First-principles data

At the r2SCAN+rVV10 level, the band of the symmetric Si-H stretch of SiH2 bonded to C and Ge (one mode per cell) at the reacting site after the step SiH3CH3(g) → SiH2CH3* + H* (at neighbouring atoms of two dimers in one row (bare Si and bare Ge)) on clean Si(001)-2×1 (2.4 nm² cell) (remark: the product may have lower forms) shows a harmonic vibrational frequency of 2201 cm^-1, an anharmonic wavenumber estimated from a Morse potential of 2124 cm^-1 and a harmonic wavenumber ν̃ of the deuterated analogue (D instead of H) of 1575 cm^-1.